Calculated properties

B3LYP gives ZnMgAsO4F in C2/c a calculated band gap of 5.01 eV.